amorphous InGaZnO4 (cooled at 3 K/ps), O atom (of a hydroxyl; neighbours Ga at 1.97 Å (which has 5 O), In at 2.14 Å (5 O); H at 0.987 Å; 0.99 Å from the defect) at an O vacancy holding two H (charge +2; as one H on metal and a hydroxyl; the missing O was bonded to 3 In and 1 Zn; nearest metals In at 2.1 Å, In at 2.1 Å, In at 2.6 Å, Zn at 2.7 Å and Ga at 3.2 Å) by r2SCAN meta-GGA (remark: not checked against measurements; a learned potential made the glass; without the cell's charged background, about 0.2 eV higher per unit of positive charge; with the core hole its sign may differ) → initial-state O 1s core-level binding energy shift relative to the O average in the defect-free film 0.62 eV, initial-state chemical shift of the O 1s XPS binding energy from the same atom's defect-free value 0.96 eV